Compound	Space group	Functional	Remark	Average nearest-neighbor distance ⟨dNN⟩ [Å]	Unit cell dimension c [Å]	Average distance from the Zr site to its 6 nearest neighbors [Å]
Zr3PbBa2O9	P4/mmm	PBE	doubtful	2.273	12.62	2.104